{"formula": "MgCdS2", "sg": "R3m", "case": "+1% biaxial strain in the (0001) plane", "xc": "PET-OMat-S (machine-learned potential)", "remark": "without LO-TO splitting", "highest Γ-point phonon frequency [cm⁻¹]": 319}